First-principles data

orthorhombic antipolar ZrO2 (space group No. 61, Pbca) containing tin on 6.25% of its cation sites (εxx = εyy = +2% referred to the polar phase's (111) plane, this phase's own lowest-energy orientation, one SQS realization, Zr30Sn2O64) was studied in r2SCAN+rVV10, where its mean net Bader charge of Sn equals 2.58 e, its mean net Bader charge of Zr equals 2.69 e and its mean net Bader charge of O equals -1.34 e.